the second transition state in the aqueous cleavage of the Nb-O bond of NbO(OH)2-ONbO(OH)2 (a cluster model of Nb2O5) by HF (3 further explicit waters, etchant at 1 mol/L, a path on which the metal first binds the new group; at this point: Nb-O breaks) was studied in ωB97M-V/SMD//B3LYP-D4, where its Nb(central)–O(leaving) Wiberg index equals 0.05, its IAO charge on the central Nb atom equals 1.90 e and its partial charge on the leaving oxygen from intrinsic atomic orbital analysis equals -0.69 e.